rhombohedral Pb$_4$S$_2$SeTe in R3m, (11$\bar{2}$0) surface, film thickness 11.0 Å
functional: r2SCAN0
theoretical band gap: 2.00 eV

orthorhombic SnMg$_2$SiN$_4$ in Ama2, neutral Si-on-Sn antisite, 32 atoms per supercell
functional: HSE06@PBE
theoretical widest band gap in the vicinity of the Fermi level: 2.094 eV
theoretical occupied-unoccupied gap: 2.094 eV

NaLiGe4N6 in Cm
functional: DFT (PBEsol)
atomic volume: 11.7 Å^3/atom

NiAs-type PbPt, (10$\bar{1}$0) surface, film thickness 11.2 Å
functional: DFT (PBE)
work function φ: 4.03 eV